Calculated properties

ZnSe [F-43m], decohesion between adjacent (111) planes, separated into stepped faces in a 8.02 Å by 8.02 Å, 60° simulation cell / r2SCAN (remark: not checked against measurements; may depend on the slab's thickness) / ideal work of separation to form two relaxed surfaces in the most favorable configuration found with r2SCAN 1.212 J/m^2